Simulation summary

amorphous indium hafnium zinc oxide (In:Hf:Zn = 3:1:2 in atomic ratio) with interstitial hydrogen, averaged over all O with 1 In and 2 Hf nearest neighbours by r²SCAN (remark: a learned potential made the glass; not checked against measurements) -> energy relative to the mean O site, charge state +1 0.10 eV